clean W(110), reaction Zr(NMe2)4 → Zr(NMe2)3* + NMe2* (Zr(NMe2)4 = tetrakis(dimethylamido)zirconium), 1.13 nm² cell, gas at 10 Pa
functional: transition-state theory on r2SCAN+rVV10
remark: this method missed its lab check on sticking probabilities; a higher saddle may lie on the way; crowded by its periodic images; with estimated vibrations
log10(ν / s⁻¹) of the reaction out of the adsorbed state at 250 °C: 13.6
log10 of the rate constant from the adsorbed state in s⁻¹ at 250 °C: 9.2

clean Ru(0001), reaction [C6H13S]* + HfCp(NMe2)3 → NMe2* + [C6H13S]Hf(C5H5)(NMe2)2 (HfCp(NMe2)3 = (cyclopentadienyl)tris(dimethylamido)hafnium) at a full inhibitor layer of hexanethiol (bound by HexSH → C6H13S* + ½ H2; 5.7 per nm²), 1.57 nm² cell, gas at 10 Pa
functional: transition-state theory on r2SCAN+rVV10
remark: not checked against measurements; from a constrained structure, not a true saddle; with estimated vibrations
log10(ν / s⁻¹) of the reaction out of the adsorbed state at 250 °C: 8.4
log10 of the rate constant from the adsorbed state in s⁻¹ at 250 °C: -78.4